1. TaN/Al2O3 gate stack: r²SCAN (remark: a learned potential made the glass) work function of the parted electrode 3.85 eV, unrelaxed work of separation 2.03 J/m²
2. Y3Hf/ZrO2 gate stack: r²SCAN (remark: a learned potential made the glass) work function of the parted electrode 3.08 eV
3. Sc3Ti on amorphous HfO2: r²SCAN (remark: a learned potential made the glass) work function of the parted electrode 3.13 eV, unrelaxed work of separation 4.24 J/m²
4. Al3Pt/Al2O3 gate stack: r²SCAN (remark: a learned potential made the glass) work function of the parted electrode 4.16 eV, unrelaxed work of separation 1.89 J/m²
5. SnV on amorphous ZrO2: r²SCAN (remark: a learned potential made the glass) work function of the parted electrode 4.22 eV, unrelaxed work of separation 0.980 J/m²
6. LuNb/Al2O3 gate stack: r²SCAN (remark: a learned potential made the glass) work function of the parted electrode 2.97 eV, unrelaxed work of separation 3.79 J/m²
7. Sn3Nb/Al2O3 gate stack: r²SCAN (remark: a learned potential made the glass) work function of the parted electrode 4.27 eV, unrelaxed work of separation 0.418 J/m²
8. Pt3Cd/HfSiO4 gate stack: r²SCAN (remark: a learned potential made the glass) work function of the parted electrode 4.37 eV, unrelaxed work of separation 0.822 J/m²
9. LuMo/HfO2 gate stack: r²SCAN (remark: a learned potential made the glass) work function of the parted electrode 3.14 eV, unrelaxed work of separation 3.66 J/m²
10. Rh3Sn on amorphous HfO2: r²SCAN (remark: a learned potential made the glass) work function of the parted electrode 4.48 eV, unrelaxed work of separation 0.986 J/m²
11. BeSb/Al2O3 gate stack: r²SCAN (remark: a learned potential made the glass) work function of the parted electrode 4.14 eV, unrelaxed work of separation 1.41 J/m²
12. Hf3Al on amorphous ZrO2: r²SCAN (remark: a learned potential made the glass) work function of the parted electrode 3.60 eV, unrelaxed work of separation 4.15 J/m²
13. Ba3Ir/Al2O3 gate stack: r²SCAN (remark: a learned potential made the glass) work function of the parted electrode 2.29 eV
14. AlZr/Al2O3 gate stack: r²SCAN (remark: a learned potential made the glass) work function of the parted electrode 3.71 eV, unrelaxed work of separation 2.00 J/m²
15. MoOs on amorphous HfO2: r²SCAN (remark: a learned potential made the glass) work function of the parted electrode 4.13 eV, unrelaxed work of separation 2.70 J/m²
16. Ir/HfO2 gate stack: r²SCAN (remark: a learned potential made the glass) work function of the parted electrode 5.25 eV, unrelaxed work of separation 1.91 J/m²